Computed values

## tetragonal As$_2$BaCuMg (I$\bar{4}$m2), neutral Cu vacancy (VCu), 25-atom cell, μ$_i$ = μ$_i$(pure element)
DFT (PBEsol) results
formation energy: 0.99 eV

## Pd7Ag (Fm-3m), neutral Ag-on-Pd antisite (next to 2 Ag and 10 Pd), 32-atom cell, Pd-rich
AM05 results
remark: doubtful: it includes the strain energy of another functional's geometry
formation energy: -0.22 eV

## hexagonal Fe$_3$Ge$_2$La (P6$_3$/mmc), neutral La antisite on the Fe site (LaFe) (7-fold site), 36-atom cell, μ$_i$ = μ$_i$(pure element)
r²SCAN+rVV10 results
formation energy: 2.41 eV

## HfOsP (P31m), neutral P vacancy (next to 3 Hf and 6 Os), 27-atom cell, from the pure elements
MS-B86bl results
remark: doubtful: it includes the strain energy of another functional's geometry
formation energy: 1.14 eV

## Ca2LaAlN (P4/mmm), neutral Al vacancy, 30-atom cell, from the pure elements
DFT (r2SCAN) results
formation energy: 0.82 eV

## triclinic HgSeTe$_2$Zn$_2$ (P1), neutral Te vacancy (VTe) (site 1 of 4), 24-atom cell, μ$_i$ = μ$_i$(pure element)
DFT (LDA) results
formation energy: 1.88 eV

## trigonal AlIn$_2$N$_3$ (P3m1), neutral N vacancy (VN) (site 4 of 6), 36-atom cell, μ$_i$ = μ$_i$(pure element)
PET-OMat-S (machine-learned potential) results
formation energy: 1.58 eV

## hexagonal CrN$_2$ (P$\bar{6}$m2), neutral native N interstitial ($\mathrm{N_{i}}$), 36-atom simulation cell, N-rich chemical potentials
DFT (LDA) results
remark: doubtful: it includes the strain energy of another functional's geometry
formation energy: 6.35 eV

## rhombohedral CaSSeY (R3m), neutral native Y interstitial ($\mathrm{Y_{i}}$), 28-atom cell, μ$_i$ = μ$_i$(pure element)
hybrid DFT (HSE06) results
remark: doubtful: it includes the strain energy of another functional's geometry
formation energy: 5.56 eV

## tetragonal In$_2$MgZr$_9$ (P4/mmm), neutral In vacancy (VIn), 24-atom cell, μ$_i$ = μ$_i$(pure element)
hybrid DFT (HSE06) results
remark: doubtful: it includes the strain energy of another functional's geometry
formation energy: 4.24 eV

## tetragonal Al$_3$Ir$_2$Rh (P4/mmm), neutral Al antisite on the Ir site (AlIr), 24-atom cell, μ$_i$ = μ$_i$(pure element)
rev-vdW-DF2 results
remark: doubtful: it includes the strain energy of another functional's geometry
formation energy: 2.53 eV

## Pb5CdSe3Te3 (Pmm2), neutral Pb vacancy (site 5 of 5), 24-atom cell, from the pure elements
vdW-DF-cx results
remark: doubtful: it includes the strain energy of another functional's geometry
formation energy: 2.14 eV

## orthorhombic CuGeTa (Pnma), neutral Ta vacancy (VTa), 24-atom cell, μ$_i$ = μ$_i$(pure element)
DFT (LDA) results
remark: doubtful: it includes the strain energy of another functional's geometry
formation energy: 1.92 eV

## TiFePt14 (P4/mmm), neutral Pt vacancy (site 5 of 5), 32-atom cell, from the pure elements
DFT (PBEsol) results
formation energy: 1.50 eV

## tetragonal GeSiTi$_2$V$_2$ (P4mm), neutral Ti vacancy ($\mathrm{Vac_{Ti}}$) (next to 1 Ge and 4 Si), 24-atom cell, μ$_i$ = μ$_i$(pure element)
DFT (PBEsol) results
formation energy: 4.14 eV

## orthorhombic Cl$_4$CsFe (Pnma), neutral Fe vacancy (VFe), 24-atom cell, μ$_i$ = μ$_i$(pure element)
DFT (PBEsol) results
formation energy: 4.26 eV